{"compound": "Y₆Ni₂Cu", "space_group": "P6̄2m", "method": "r²SCAN+rVV10", "ρ_calc [g/cm^3]": 5.52, "energy relative to the most stable decomposition products [meV/atom]": 74, "atomization energy per atom [eV per atom]": 4.60, "DOS at the Fermi level [per eV per atom]": 0.96}
{"compound": "CO2", "space_group": "R-3c", "method": "r2SCAN meta-GGA", "ρ_calc [g/cm^3]": 1.66, "energy relative to the most stable decomposition products [meV/atom]": 10, "atomization energy per atom [eV per atom]": 5.79, "measured": "CO2 (solid, Pa-3): density = 1.56 g/cm³ (solid)"}
{"compound": "Sr₂Mn₂O₅", "space_group": "Pbam", "method": "r²SCAN+rVV10", "ρ_calc [g/cm^3]": 5.47, "energy relative to the most stable decomposition products [meV/atom]": -26, "atomization energy per atom [eV per atom]": 5.49}
{"compound": "Nb3MoSe8", "space_group": "R3m", "method": "r²SCAN+rVV10", "ρ_calc [g/cm^3]": 6.37, "energy relative to the most stable decomposition products [meV/atom]": 15, "atomization energy per atom [eV per atom]": 4.92}
{"compound": "UFe₂Si₂", "space_group": "I4/mmm", "method": "r2SCAN meta-GGA", "ρ_calc [g/cm^3]": 8.63, "energy relative to the most stable decomposition products [meV/atom]": -39, "atomization energy per atom [eV per atom]": 5.25, "DOS at the Fermi level [per eV per atom]": 0.48}
{"compound": "C15 CaPt₂", "method": "DFT (PBEsol)", "ρ_calc [g/cm^3]": 13.00, "energy relative to the most stable decomposition products [meV/atom]": -113, "DOS at the Fermi level [per eV per atom]": 0.76}
{"compound": "Nb₇RhGa₂₄", "space_group": "P4/mmm", "method": "r2SCAN meta-GGA", "ρ_calc [g/cm^3]": 8.07, "energy relative to the most stable decomposition products [meV/atom]": 50, "atomization energy per atom [eV per atom]": 4.02, "DOS at the Fermi level [per eV per atom]": 0.25}
{"compound": "HgBeSe₂", "space_group": "I4̄2d", "method": "r²SCAN+rVV10", "ρ_calc [g/cm^3]": 6.92, "energy relative to the most stable decomposition products [meV/atom]": 31, "atomization energy per atom [eV per atom]": 3.08}